First-principles data

| crystal | space group | case | method | remark | result |
|---|---|---|---|---|---|
| AlMoNiTa (110) surface | F-43m | 6.5 Å thick film | DFT (r2SCAN) | - | density of states within about 0.2 eV of the Fermi energy 0.969 states/eV per atom |
| MgPdSr | - | (100) surface slab, approx. thickness 8 Å, Si instead of the outermost Pd | DFT (PBEsol) | - | density of states within about 0.2 eV of the Fermi energy 0.585 states/eV per atom |
| AuMg2Y (100) surface | Cmcm | 10.9 Å thick film | DFT (PBEsol) | - | density of states within about 0.2 eV of the Fermi energy 0.701 states/eV per atom |
| SbScY (100) surface | P4/nmm | 8.6 Å thick film | hybrid DFT (HSE06) | - | density of states within about 0.2 eV of the Fermi energy 0.827 states/eV per atom |
| TiZn3 | - | (0001) film, about 8 Å thick, with Cd for the outermost Zn | hybrid DFT (HSE06) | - | density of states within about 0.2 eV of the Fermi energy 0.315 states/eV per atom; DOS spin polarization near EF 47.02 %; largest single-site spin moment (m_max) 1.648 Bohr magnetons |
| Ag4HfZn5 | P4/mmm | - | DFT (PBEsol) | - | density of states within about 0.2 eV of the Fermi energy 0.358 states/eV per atom; Hill-averaged shear modulus GH 38.52 GPa; Young's modulus E in the Hill approximation 104.1 GPa; c11 137.9 GPa; c12 105.3 GPa; c13 108.3 GPa |
| HfMoN6Ti4 (100) surface | C2/m | 9.1 Å thick film | r2SCAN+D3(BJ)-ATM | - | density of states within about 0.2 eV of the Fermi energy 0.345 states/eV per atom |
| AlAu2Hf (10-10) surface | P63/mmc | 3.8 Å thick film | HISS | - | density of states within about 0.2 eV of the Fermi energy 0.845 states/eV per atom |
| CaIrB | C2/m | (100) surface, 10.4 Å film | TASK | - | density of states within about 0.2 eV of the Fermi energy 0.265 states/eV per atom |
| In2Pd | - | (111) surface slab, approx. thickness 7 Å, Al instead of the outermost In | OFR2 | doubtful | density of states within about 0.2 eV of the Fermi energy 0.418 states/eV per atom |
| MgScS2 | R-3m | (11-20) surface, 10.8 Å film | hybrid DFT (HSE06) | - | density of states within about 0.2 eV of the Fermi energy 0.465 states/eV per atom |
| AgAl4Co2 (11-20) surface | R-3m | 4.2 Å thick film | DFT (r2SCAN) | - | density of states within about 0.2 eV of the Fermi energy 0.559 states/eV per atom; DOS spin polarization near EF 4.03 %; largest single-site spin moment (m_max) 1.706 Bohr magnetons |
| GaRhSr (100) surface | P4/nmm | 13.1 Å thick film | DFT (r2SCAN) | doubtful | density of states within about 0.2 eV of the Fermi energy 0.555 states/eV per atom |
| PPdSr (100) surface | I41md | 10.5 Å thick film | DFT (LDA) | - | density of states within about 0.2 eV of the Fermi energy 0.513 states/eV per atom |
| Co2Ni3 | R-3m | - | r2SCAN+rVV10 | - | density of states within about 0.2 eV of the Fermi energy 0.977 states/eV per atom; DOS spin polarization near EF -71.98 %; largest single-site spin moment (m_max) 1.944 Bohr magnetons |
| AuMg4Pd5 (110) surface | P4/mmm | 4.5 Å thick film | r2SCAN+rVV10 | doubtful | density of states within about 0.2 eV of the Fermi energy 0.279 states/eV per atom |
| Nb5S2 (110) surface | I4/mmm | 4.7 Å thick film | r2SCAN+rVV10 | - | density of states within about 0.2 eV of the Fermi energy 1.008 states/eV per atom |
| Sr3NiAg | C2/m | (010) surface, 8.2 Å film | hybrid DFT (HSE06) | doubtful: the cells may differ in a second way, such as a distortion that only some of them made, so their differences needn't come from the stated change | density of states within about 0.2 eV of the Fermi energy 0.575 states/eV per atom |
| AlNiZr | P-62m | - | DFT (PBEsol) | - | density of states within about 0.2 eV of the Fermi energy 0.531 states/eV per atom |
| NiSn | - | (11-20) surface slab, film thickness ~14 Å | r2SCAN-L | - | density of states within about 0.2 eV of the Fermi energy 0.552 states/eV per atom |
| Mo2ReSe8W | Pm | 2D sheet, 1L | r2SCAN+D3(BJ)-ATM | - | density of states within about 0.2 eV of the Fermi energy 0.342 states/eV per atom |
| RhS2Te (10-10) surface | R-3m | 10.2 Å thick film | DFT (PBEsol) | - | density of states within about 0.2 eV of the Fermi energy 0.384 states/eV per atom |
| NSZr4 | - | (110) surface slab, t_film ≈ 8 Å, surface ∥ parent {100}_tet | HISS+SOC | - | density of states within about 0.2 eV of the Fermi energy 0.679 states/eV per atom |
| CTaTi | P3m1 | - | DFT (r2SCAN) | - | density of states within about 0.2 eV of the Fermi energy 0.893 states/eV per atom; mean carrier speed at the Fermi energy 2.890 10⁵ m/s |